Computed values

Zr$_{2}$TiNb$_{3}$N$_{6}$ in P3m1, $\mathrm{B_{N}}$ (site 3 of 6), 1 in 24
functional: GGA-PBEsol
substitution energy E$_{sub}$: 2.72 eV

Y$_{2}$Ir$_{3}$Zn in R$\bar{3}$m, $\mathrm{Mn_{Ir}}$, 1 in 12
functional: PET-OMat-S (machine-learned potential)
substitution energy E$_{sub}$: 0.76 eV

MgCd$_{3}$Te$_{4}$ in Pmm2, $\mathrm{Mn_{Cd}}$ (site 1 of 2), 1 in 12
functional: MACE-MPA-0+D3(BJ) (machine-learned potential)
substitution energy E$_{sub}$: 0.52 eV

Rb$_{3}$FeO$_{3}$ in C2/m, $\mathrm{N_{O}}$ (5-fold site), 1 in 12
functional: r²SCAN
substitution energy E$_{sub}$: 3.97 eV